Compound	System	Functional	Remark	Principal ⁸⁹Y hyperfine value (smallest in size) [MHz]	Principal ⁸⁹Y hyperfine value (middle in size) [MHz]	Principal ⁸⁹Y hyperfine value (largest in size) [MHz]
C-type yttrium oxide	substitutional Ti impurity at the Y site, charge 0, spin 1/2, on the Y site with 6 O at a mean 2.28 Å, about S6 symmetry, nucleus: Y with 6 O at 2.25 to 2.32 Å, 3.46 Å from the atom with the most spin, mean of 6 alike	HSE06	hardly checked against measurements for such a metal; the isotropic part lacks core polarization	-0.92	-1.05	-1.30